r2SCAN+rVV10 gives tetragonal P42/nmc ZrO2 with Mg substituting 9.38% of the cation sites and charge-compensating vacancies on 4.69% of the O sites (zero pressure, one Zr29Mg3O61 SQS) (remark: this method missed its lab check; a more distorted form of the stress-free polar phase is lower) a relative energy (polar Pca2_1 phase = 0) of -42.8 meV per formula unit.
DFT-r2SCAN gives non-polar orthorhombic (Pbcn) HfO2 with Si on 12.5% of the cation sites, with the dopants filling adjacent cation planes in turn, normal to the polar phase's a axis (stress-free, Hf28Si4O64 cell) (remark: not checked against measurements) a relative energy (polar Pca2_1 phase = 0) of -8.5 meV per formula unit.
HSE06 on r2SCAN+rVV10 geometries predicts that cation-anion co-doped m-ZrO2 (P21/c), Gd on 6.25% of cation sites, F on 3.12% of anion sites (zero pressure, one Zr30Gd2O62F2 SQS) (remark: not checked against measurements) has a relative energy (polar Pca2_1 phase = 0) of -50.7 meV per formula unit.
r2SCAN+rVV10 gives Y-Ta co-doped m-ZrO2 (P21/c), 6.25 cat% Y and 6.25 cat% Ta (zero pressure, one Zr28Y2Ta2O64 SQS) (remark: not checked against measurements) a relative energy (polar Pca2_1 phase = 0) of -28.4 meV per formula unit.
DFT-r2SCAN gives (Al,Nb)-codoped Hf0.5Zr0.5O2 in the non-polar Pbcn phase, with Al on 12.5% and Nb on 12.5% of cation sites (zero pressure, one Hf12Zr12Al4Nb4O64 SQS) (remark: not checked against measurements) a relative energy (polar Pca2_1 phase = 0) of -12.8 meV per formula unit.
DFT-PBEsol predicts that the tetragonal polymorph of HfO2 (P42/nmc) with cerium replacing 18.8% of the host cations (zero pressure, one Hf26Ce6O64 SQS) (remark: the same calculation in r2SCAN+rVV10 missed its lab check; the tetragonal cell is distorted, and is tetragonal only on average) has a relative energy (polar Pca2_1 phase = 0) of 13.2 meV per formula unit.
DFT (LDA) predicts that antipolar orthorhombic ZrO2 (Pbca) with 6.25 cat.% Al, 6.25 cat.% Gd and charge-compensating oxygen vacancies (3.12% of O sites) (zero pressure, one Zr28Al2Gd2O62 SQS) (remark: not checked against measurements; a more distorted form of the stress-free polar phase is lower) has a relative energy (polar Pca2_1 phase = 0) of -26.0 meV per formula unit.
DFT-r2SCAN gives tetragonal Hf0.5Zr0.5O2 (P42/nmc) with cation sites 12.5% occupied by V and 3.12% vacant as charge compensation (zero pressure, one Zr14Hf13V4O64 SQS) (remark: the same calculation in r2SCAN+rVV10 missed its lab check; the tetragonal cell is distorted, and is tetragonal only on average) a relative energy (polar Pca2_1 phase = 0) of -23.3 meV per formula unit.
HSE06 on r2SCAN+rVV10 geometries gives tetragonal P42/nmc Hf0.5Zr0.5O2 with Ni substituting 6.25% of the cation sites and charge-compensating vacancies on 3.12% of the O sites (zero pressure, one Hf15Zr15Ni2O62 SQS) (remark: the same calculation in r2SCAN+rVV10 missed its lab check) a relative energy (polar Pca2_1 phase = 0) of 6.8 meV per formula unit.
r2SCAN+rVV10 predicts that t-ZrO2 (P42/nmc) with 3.12% N on the anion sites and 1.56% compensating O vacancies (per O site) (Zr32O61N2 supercell, cell shape and volume relaxed to zero stress) (remark: this method missed its lab check) has a relative energy (polar Pca2_1 phase = 0) of 10.6 meV per formula unit.
r2SCAN+rVV10 gives tetragonal Hf0.5Zr0.5O2 (P42/nmc) with cation sites 6.25% occupied by Sc and O sites 1.56% vacant for compensation and 3.12% vacant uncompensated (zero pressure, one Hf15Zr15Sc2O61 SQS) (remark: this method missed its lab check) a relative energy (polar Pca2_1 phase = 0) of 17.9 meV per formula unit.
r2SCAN+rVV10 gives monoclinic P21/c HfO2 with 6.25% anion-site N doping and 3.12% of O sites vacant for charge compensation (Hf32O58N4 supercell, cell shape and volume relaxed to zero stress) (remark: not checked against measurements) a relative energy (polar Pca2_1 phase = 0) of -51.8 meV per formula unit.
r2SCAN+rVV10 gives HfO2:Dy (12.5 cat%) in the monoclinic P21/c phase with compensating V_O on 3.12% of sites (zero pressure, one Hf28Dy4O62 SQS) (remark: not checked against measurements) a relative energy (polar Pca2_1 phase = 0) of -18.5 meV per formula unit.
DFT-r2SCAN gives cation-anion co-doped m-ZrO2 (P21/c), La on 12.5% of cation sites, F on 6.25% of anion sites (zero pressure, one Zr28La4O60F4 SQS) (remark: not checked against measurements) a relative energy (polar Pca2_1 phase = 0) of -26.8 meV per formula unit.
DFT (LDA) predicts that monoclinic (P21/c) Hf0.5Zr0.5O2 with C on 6.25% of the cation sites (stress-free, one quasi-random Hf15Zr15C2O64 cell) (remark: not checked against measurements) has a relative energy (polar Pca2_1 phase = 0) of -45.9 meV per formula unit.
DFT-PBEsol gives the tetragonal polymorph of HfO2 (P42/nmc) with silicon replacing 3.12% of the host cations (zero pressure, one Hf31SiO64 SQS) (remark: the same calculation in r2SCAN+rVV10 missed its lab check) a relative energy (polar Pca2_1 phase = 0) of 30.4 meV per formula unit.
r2SCAN+rVV10 gives non-polar orthorhombic (Pbcn) Hf0.5Zr0.5O2 with Lu on 6.25% of the cation sites and compensating vacancies on 1.56% of the O sites (stress-free, one quasi-random Hf15Zr15Lu2O63 cell) (remark: not checked against measurements) a relative energy (polar Pca2_1 phase = 0) of 116.8 meV per formula unit.
DFT-r2SCAN gives Hf0.5Zr0.5O2:Zn (6.25 cat%) in the monoclinic P21/c phase with compensating V_O on 3.12% of sites (zero pressure, one Hf15Zr15Zn2O62 SQS) (remark: not checked against measurements) a relative energy (polar Pca2_1 phase = 0) of -50.8 meV per formula unit.
HSE06 on r2SCAN+rVV10 geometries predicts that antipolar orthorhombic Hf0.5Zr0.5O2 (Pbca) with 6.25 cat.% Al, 6.25 cat.% Y and charge-compensating oxygen vacancies (3.12% of O sites) (zero pressure, one Hf14Zr14Al2Y2O62 SQS) (remark: not checked against measurements) has a relative energy (polar Pca2_1 phase = 0) of -10.7 meV per formula unit.
DFT-PBEsol predicts that the nonpolar orthorhombic Pbcn polymorph of HfO2 at an Ti cation fraction of 18.8% (zero pressure, one Hf26Ti6O64 SQS) (remark: not checked against measurements) has a relative energy (polar Pca2_1 phase = 0) of 9.6 meV per formula unit.
HSE06 on r2SCAN+rVV10 geometries predicts that (La,Ta)-codoped HfO2 in the non-polar Pbcn phase, with La on 3.12% and Ta on 3.12% of cation sites (zero pressure, one Hf30LaTaO64 SQS) (remark: not checked against measurements) has a relative energy (polar Pca2_1 phase = 0) of -12.9 meV per formula unit.
r2SCAN+rVV10 predicts that tetragonal P42/nmc ZrO2 with Gd substituting 18.8% of the cation sites and charge-compensating vacancies on 4.69% of the O sites (zero pressure, one Zr26Gd6O61 SQS) (remark: this method missed its lab check; the polar phase is strongly distorted; a more distorted form of the stress-free polar phase is lower; nearer to cubic than to tetragonal) has a relative energy (polar Pca2_1 phase = 0) of -73.4 meV per formula unit.
r2SCAN+rVV10 predicts that antipolar orthorhombic HfO2 (Pbca) with 6.25 cat.% Gd, 3.12 cat.% Ti and charge-compensating oxygen vacancies (1.56% of O sites) (zero pressure, one Hf29Gd2TiO63 SQS) (remark: not checked against measurements) has a relative energy (polar Pca2_1 phase = 0) of -17.9 meV per formula unit.
HSE06 on r2SCAN+rVV10 geometries predicts that antipolar orthorhombic (Pbca) HfO2 with Y on 12.5% of the cation sites and compensating vacancies on 3.12% of the O sites, with the dopants filling adjacent cation planes in turn, normal to the polar phase's a axis (stress-free, Hf28Y4O62 cell) (remark: not checked against measurements) has a relative energy (polar Pca2_1 phase = 0) of -5.2 meV per formula unit.